FrK2I2Br [Cm] by r²SCAN => mean separation ⟨d⟩ between bromine and its 6 closest neighbors 3.512 Å